We ran DFT-PBEsol on orthorhombic NbVW$_2$ in Cmmm, no. 65 and found that its incompressibility is 254 GPa.
We ran MACE-MPA-0 (machine-learned potential) on orthorhombic ordered BaTe$_{0.2}$Se$_{0.8}$ in Immm, no. 71 and found that its incompressibility is 37 GPa.
We ran DFT-PBEsol on monoclinic Ag$_3$Ti$_2$ in C2/m, no. 12 and found that its incompressibility is 124 GPa.
When orthorhombic Ag$_2$CuIn in Pmmm, no. 47 is calculated with PET-OMat-S (machine-learned potential) (remark: doubtful), the incompressibility is 89 GPa.
We ran rVV10 on Ge2S3 in C2/m (remark: doubtful: it relaxed to a cell whose proportions differ from the given one's by over 8%) and found that its incompressibility is 42 GPa.
We ran SevenNet-0 (machine-learned potential) on tetragonal Al$_3$Zn in I4/mmm, no. 139 and found that its incompressibility is 66 GPa.
We ran PET-OMAD-S (machine-learned potential) on cubic AuIn$_2$Pd in Fm$\bar{3}$m, no. 225 and found that its incompressibility is 106 GPa.
We ran DFT-PBEsol on hexagonal La$_2$O$_6$ScY in P$\bar{6}$m2, no. 187 and found that its incompressibility is 110 GPa.
When monoclinic ordered K$_3$CuI$_{0.5}$Br$_{1.5}$ in C2, no. 5 is calculated with PET-MAD-S 1.6 (machine-learned potential), the incompressibility is 12 GPa.
When PtAg3 in P4/mmm is calculated with DFT-r2SCAN, the incompressibility is 134 GPa.
We ran DFT-PBEsol on tetragonal Nb$_2$NiPt in I4/mmm, no. 139 and found that its incompressibility is 231 GPa.
When tetragonal Bi$_3$GaMn$_2$ in P$\bar{4}$m2, no. 115 is calculated with DFT-PBEsol, the incompressibility is 61 GPa.
When RuGa2 in I4/mmm is calculated with PET-OMAD-S (machine-learned potential), the incompressibility is 167 GPa.
We ran PET-MAD-S 1.6 (machine-learned potential) on orthorhombic Cd$_3$PbSe$_2$Te$_2$ in Amm2, no. 38 and found that its incompressibility is 35 GPa.
We ran DFT-PBEsol on cubic O$_3$PbW in Pm$\bar{3}$m, no. 221 and found that its incompressibility is 220 GPa.
When tetragonal CsHgKO$_2$ in I4mm, no. 107 is calculated with DFT-PBEsol, the incompressibility is 27 GPa.
When MoTa2W3 in P4/mmm is calculated with PET-MAD-S 1.6 (machine-learned potential), the incompressibility is 196 GPa.
When tetragonal IrTa in P4/mmm, no. 123 is calculated with PBEsol+SOC, the incompressibility is 298 GPa.
We ran HSE06+D3(BJ) on rhombohedral BNbTe in R$\bar{3}$m, no. 166 and found that its incompressibility is 110 GPa.
When SrFeCoP2 in I-4m2 is calculated with DFT-PBEsol, the incompressibility is 103 GPa.
When orthorhombic ordered Cs$_{0.5}$Rb$_{0.5}$Li$_2$As$_{0.5}$P$_{0.5}$ in Pmm2, no. 25 is calculated with rVV10+SOC, the incompressibility is 21 GPa.
We ran DFT-PBEsol on rhombohedral Co$_3$GaSc$_2$ in R$\bar{3}$m, no. 166 and found that its incompressibility is 157 GPa.
We ran MACE-MPA-0 (machine-learned potential) on tetragonal AgIrLa$_2$ in P4/mmm, no. 123 and found that its incompressibility is 74 GPa.
We ran MACE-MPA-0 (machine-learned potential) on Ni2CuIn in P4/mmm and found that its incompressibility is 139 GPa.
We ran DFT-PBEsol on Zn5S2Te3 in Imm2 and found that its incompressibility is 58 GPa.
When orthorhombic B$_4$NbTa$_2$Zr in Pmm2, no. 25 is calculated with PET-MAD-S 1.6 (machine-learned potential), the incompressibility is 223 GPa.
We ran MACE-MPA-0+D3(BJ) (machine-learned potential) on rhombohedral ordered Cd$_{0.2}$Mg$_{0.8}$S$_{0.4}$Se$_{0.6}$ in R3m, no. 160 and found that its incompressibility is 53 GPa.
When orthorhombic CHf$_2$N$_3$Zr$_2$ in Pmmm, no. 47 is calculated with PET-OMAD-S (machine-learned potential), the incompressibility is 240 GPa.
We ran DFT-HSE06 on LaZrNi2Ge2 in P-3m1 and found that its incompressibility is 116 GPa.
When tetragonal PtTi$_3$Zn$_2$ in P4mm, no. 99 is calculated with PET-OMat-S (machine-learned potential), the incompressibility is 122 GPa.
When rhombohedral ordered In$_{0.4}$Ga$_{0.2}$Al$_{0.4}$P in R3m, no. 160 is calculated with PET-MAD-S 1.6 (machine-learned potential), the incompressibility is 73 GPa.
When Ti2MoAu in Ama2 is calculated with DFT-PBEsol, the incompressibility is 187 GPa.